With DFT (PBEsol), we obtain for Sn replacing Sb (Sn<sub>Sb</sub>) in LiCa<sub>3</sub>SbO<sub>6</sub> (#167) (1 in 4) a total magnetic moment per cell of 0.960 μ_B and a largest on-site spin moment of 0.068 μ_B.
Calculations on N replacing O (N<sub>O</sub>) (site 3 of 3) in BaRu<sub>2</sub>O<sub>8</sub> (#2) (1 in 24) with hybrid DFT (HSE06) yield a total magnetic moment per cell of 5 μ_B and a largest on-site spin moment of 0.538 μ_B.
Calculations on Ga replacing Hf (Ga<sub>Hf</sub>) in HfS<sub>3</sub> (#11) (1 in 8) with r2SCAN+D3(BJ) yield a total magnetic moment per cell of 1 μ_B and a largest on-site spin moment of 0.141 μ_B.
With DFT (r2SCAN), we obtain for Ga substituting for Ge (site 2 of 2) in SnGe2SiSe8 (P2) (1 in 8) (remark: doubtful: the moment doesn't fit the electron count, so bands are partly filled on this k-mesh) a total magnetic moment per cell of 0.803 μ_B and a largest on-site spin moment of 0.095 μ_B.